DFT results

Crystal & Symmetry & System & Functional & Remark & Result \\
\hline
initially bare bixbyite In2O3(111), after replacing 10.1 O per nm² by S & - & 1.78 nm² cell & r2SCAN+rVV10 & a rebuilt layer, which a real surface needn't reach & mean Bader charge before the modification (lifted surface In bonded to 4 S of the added atoms) 1.89 e; mean Bader charge after the modification (lifted surface In bonded to 4 S of the added atoms) 1.33 e \\
clean molybdenum (110) surface & - & inhibitor layer of 3-hexyne (bound by hexyne → C6H9* + ½ H2), surface cell area 1.54 nm² & RPBE//r2SCAN+rVV10 & r2SCAN+rVV10 missed its lab check on layers' densities and losses & saturation coverage (until sites run out or further molecules gain over 2.0 eV less than the first) 2.6 molecules per nm² \\
zinc-blende GeSi & F-43m & Ta on Ge's site, ordered model, charge -1, 2 unpaired electrons & HSE06 hybrid DFT & from a small supercell, whose images affect the defect strongly & distance from Ta to Si (the 4 nearest Si) 2.48 Å; stretching force constant between Ta and Si (the 4 nearest Si) 10.3 eV/Å² \\
amorphous SiO2 surface bearing 4.1 OH groups per nm² & - & reaction O-H* + MoO2Cl2 → O-MoO2Cl* + HCl at a full inhibitor layer of (diethylamino)trimethylsilane (bound by SiMe3(NEt2) + H* → SiC3H9* + C4H11N; 2.8 per nm²), less one molecule per cell,, in-plane cell area 1.45 nm², pressure of the gas 10 Pa & transition-state theory on r2SCAN+rVV10 & not checked against measurements; one patch of a glass that a learned potential made; the slab has a lower form; with estimated vibrations & Arrhenius activation energy of the reaction from the adsorbed state (400 °C) 0.78 eV; log10 of the prefactor of the reaction from the adsorbed state in s⁻¹ (400 °C) 13.2; log10 of the rate constant of the reaction from the adsorbed state in s⁻¹ (400 °C) 7.4; log10 of the reverse rate constant in s⁻¹ (400 °C) 9.0; Arrhenius activation energy of desorption of the gaseous product (400 °C) 0.42 eV; log10 of the prefactor of desorption of the gaseous product in s⁻¹ (400 °C) 15.1 \\
InGaZnO4 in a low-density amorphous state at 5.24 g/cm³ & - & O atom (bonded to 1 In and 2 Ga at 1.87 to 2.23 Å), non-defective cell, melt-quench realization 1 & LAK on r2SCAN geometries & such values missed their lab check; a learned potential made the glass & quadrupole coupling C_Q of ¹⁷O 5.18 MHz \\
interstitial H near the interface of HfO2 on Si(001) & - & 7.9 Å into the Si from interface 2, the lower (001) face of Si against HfO2, bonded to 2 Si at charge +1, bonded to 1 Si at charge -1, Fermi level at the VBM of Si, against H2 molecules & HISS & one site in one model; its depth differs with its charge; not checked against measurements & formation energy (charge +1) 0.62 eV \\
c-Si & - & Al in an interstitial position (Al_i), dopant-favourable growth limit, μ_Al − μ_Al(elemental) = 0 eV & r2SCAN with HSE06 band edges & a lower state may be missing; the defect may not keep this charge in a larger cell; an unsure finite-size correction; not checked against measurements & formation energy with Fermi level at valence band top (charge +3) 2.32 eV \\
CH2NH2(ads) → CH2NH(ads) + H(ads) on the Ir(111) surface & - & - & optB88-vdW//rev-vdW-DF2 & not checked against measurements & reaction energy (each species adsorbed separately) 0.19 eV \\
amorphous Al2O3 surface bearing 7.2 OH groups per nm² & - & acetic acid adsorbed, surface cell area 1.11 nm² & transition-state theory on HSE06-D3(BJ)//r2SCAN+rVV10 & not checked against measurements; includes a surface proton's move; one patch of a glass that a learned potential made; the slab has a lower form & Arrhenius activation energy of molecular desorption (250 °C) 1.36 eV; log10 of the rate constant of molecular desorption in s⁻¹ (150 °C) 2.2; log10 of the rate constant of molecular desorption in s⁻¹ (250 °C) 5.3; log10 of the rate constant of molecular desorption in s⁻¹ (350 °C) 7.4; log10 of the rate constant of molecular desorption in s⁻¹ (450 °C) 8.9 \\
amorphous In-Ga-Zn oxide (In:Ga:Zn = 1:3:2) & - & O vacancy (charge +1; the missing O was bonded to 2 Ga and 2 Zn; nearest metals Zn at 1.4 Å, Ga at 1.8 Å, Zn at 2.3 Å, Ga at 2.3 Å and Ga at 3.4 Å) & r2SCAN meta-GGA & not checked against measurements; a learned potential made the glass; this form is never the stable one in HSE06 & standard deviation of the whole ESR pattern from In, Ga and H hyperfine splittings 90.2 mT; standard deviation of the whole ESR pattern from In, Ga and H hyperfine splittings (without the nucleus that adds most) 6.9 mT; participation ratio of the spin (as a share of a cell of about 170 atoms) 0.039 \\
a free-standing (100) film of 2 cation layers cut from rutile (P42/mnm) TiO2 & - & bare & one-shot HSE06 on r2SCAN+rVV10 orbitals and geometries & not checked against measurements; the film left that phase as it relaxed, and what it became depends on the search; one-shot gaps come out too wide in this compound; the k-mesh can miss a band edge & electron affinity (mean of both faces) 4.24 eV; calculated band gap (counting any surface states) 5.52 eV \\
the gas-phase ion-pair formation e⁻ + GaCpCl2 → GaCl2⁻ + Cp⁺ + e⁻ & - & - & ωB97M-V//ωB97X-D3(BJ) & not checked against measurements & thermochemical threshold energy at 0 K 7.79 eV \\
[Si(C2H5O2)(OH)3](aq) & - & tetrahedral, singlet, ligand bound by 1 alcohol O, protonated at alcohol O; ligand, in any protonation state: ethylene glycol & B3LYP-D4/C-PCM with no outer waters & - & O-H bond length of the most positive H 0.969 Å; zero-point energy 313.0 kJ/mol; coordination number of Si 4 \\
hydroxylated monoclinic HfO2(-111), with 2.3 terminal OH and 2.3 bridging OH per nm² & - & surface Hf atom (bonded to 6 O, and to O of the adsorbate; 1.5 Å below the adsorbate-free surface's top heavy atom) beside intact adsorbed Hf(MeCp)2Me(OMe), coverage 0.76 per nm² & r2SCAN on r2SCAN+rVV10 geometries & - & Bader charge of Hf (ground state) 2.68 e; Bader charge of Hf (with the core hole, counting its charge) 2.81 e \\
gaseous Co(allyl)(CO)2⁻ & - & doublet, anion of: (allyl)dicarbonylcobalt & ωB97X-D3(BJ) & - & zero-point energy 2.314 eV \\
gaseous CoMe(CO)⁻ & - & anion of: carbonyl(methyl)cobalt & ωB97M-V//ωB97X-D3(BJ) & spin-contaminated & ground-state spin multiplicity 2 \\